Calculated properties

formula; symmetry; system; functional; remark; result
the aqueous equilibrium [Pd(C2O4)(H2O)2] ⇌ [Pd(C2O4)(OH)(H2O)]⁻ + H⁺; -; ligand, in any protonation state: oxalate; DLPNO-CCSD(T)/CBS//B3LYP-D4 plus ωB97M-V/SMD solvation with no outer waters and a literature proton hydration energy; "the same calculation in ωB97M-V/SMD missed its lab check; the method's mean absolute error on like measurements is 4.4 log units"; ionisation constant pKa at 25 °C 6.9
α-AlF3(01-12) at its fivefold site; -; ligand transfer F* + Zn(C2H5)2 → C2H5* + ZnF(C2H5), which hands C2H5 to a top Al atom (originally bonded to 5 F), 1.92 nm² cell; rev-vdW-DF2//r²SCAN+rVV10; not checked against measurements; "E_ads before reaction (negative = bound) -0.98 eV; reaction energy from the separated reactants to the adsorbed products, before desorption -0.36 eV; energy of reaction from isolated reactants to desorbed products, with the surface in its most stable structure found 1.26 eV"
amorphous GaZnO_x (Ga/Zn = 5/1); -; "O atom (bonded to 3 Ga; 3.01 Å from the defect) at an O vacancy holding one H (charge +1; as H on metal; the missing O was bonded to 3 Ga; nearest metals Ga at 1.8 Å, Ga at 2.3 Å, Ga at 3.1 Å, Zn at 3.1 Å and Ga at 3.5 Å)"; LAK on r²SCAN geometries; "such values missed their lab check; a learned potential made the glass"; oxygen-17 quadrupolar coupling C_Q 5.05 MHz
amorphous InGaO_x (In/Ga = 3/1); -; "In atom (bonded to 6 O; 3.40 Å from the defect) at interstitial H (charge +1; as a hydroxyl; nearest metals Ga at 2.4 Å, In at 2.6 Å, In at 2.7 Å, In at 3.4 Å and In at 3.6 Å)"; r2SCAN meta-GGA; "such values missed their lab check, which had only other elements; a learned potential made the glass"; "quadrupole coupling constant C_Q of ¹¹⁵In -188 MHz; asymmetry parameter η of the electric field gradient tensor 0.30"
zinc-blende GaAs; F-43m; Be on Ga's site next to Se on As's site, charge 0, atom: Ga with 3 As at 2.44 to 2.45 Å and 1 Se at 2.55 Å, 2.6 Å from the defect; r2SCAN meta-GGA; -; "net Bader charge on Ga in the ground state 0.72 e; Bader charge difference Δq of Ga (defective minus pristine crystal) 0.05 e"
amorphous In-Zn oxide (In:Zn = 2:1); -; "Zn atom (with a share of the trapped electrons; neighbours O at 1.90, 1.94 and 2.19 Å; nearest metal In at 2.72 Å; 1.76 Å from the defect) at an O vacancy with one H 3.8 Å away (charge -1; as H on metal; the missing O was bonded to 3 In and 1 Zn; the metals nearest to the vacant site are Zn at 1.8 Å, In at 1.8 Å, In at 2.2 Å, Zn at 2.9 Å and In at 3.2 Å)"; HSE06 ΔSCF on r²SCAN geometries; "not checked against measurements; a learned potential made the glass; it may ionize in a larger cell; metals trap two of the electrons, and in HSE06 such forms are almost never as stable as charge +1; without the cell's charged background, about 0.2 eV higher per unit of positive charge"; ΔBE(Zn 2p) relative to the Zn mean in the defect-free film -0.04 eV
amorphous indium gallium zinc oxide with an atomic ratio of In:Ga:Zn = 5:1:6; -; "O atom (bonded to 2 In and 2 Zn; 3.61 Å from the defect) at an O vacancy holding one H (charge +1; as H on metal; the missing O was bonded to 2 In and 2 Zn; nearest metals Zn at 1.7 Å, In at 2.0 Å, In at 2.6 Å, Zn at 2.8 Å and Zn at 3.0 Å)"; LAK on r²SCAN geometries; "such values missed their lab check; a learned potential made the glass"; oxygen-17 quadrupolar coupling C_Q 1.85 MHz
fluorinated (111) surface of cubic bixbyite In₂O₃, 3.4 F atoms/nm²; -; ligand transfer F* + AlCl(CH3)2 → Cl* + AlF(CH3)2, which hands Cl to a top In atom (originally bonded to 3 O and 3 F), 1.78 nm^2 surface supercell; r²SCAN+rVV10; -; zero-point contribution to the reaction energy with reactants and products both at infinite separation 0.01 eV